monoclinic W$_{3}$Pd$_{2}$Si$_{4}$ (C2/m) by r2SCAN -> mean Pd-site bond distance (CN = 14) 2.839 Å